DFT results

Ba₂IrPdO₆ in Fm3̄m, on the lattice of Ba2IrNiO6 by r2SCAN (remark: doubtful) => mean distance between the palladium site and the 6 closest atoms 2.091 Å